DFT results

| Formula | Symmetry | Functional | Result |
|---|---|---|---|
| tetragonal CuMgO₂ | No. 141 | r²SCAN | 11 component of the elastic stiffness tensor in Voigt notation 399 GPa; 12 component of the elastic stiffness tensor in Voigt notation 111 GPa; 13 component of the elastic stiffness tensor in Voigt notation 88.8 GPa; 33 component of the elastic stiffness tensor in Voigt notation 160 GPa; 44 component of the elastic stiffness tensor in Voigt notation 68.2 GPa; 66 component of the elastic stiffness tensor in Voigt notation 107 GPa |
| orthorhombic Sr₂Ir₅Ga₄ | No. 69 | r²SCAN | Im ε_inter at ħω = 0.5 eV 83; Im ε_inter at ħω = 0.75 eV 55; Im ε_inter at ħω = 1 eV 44; Im ε_inter at ħω = 1.25 eV 28; Im ε_inter at ħω = 1.5 eV 20; Im ε_inter at ħω = 2 eV 12 |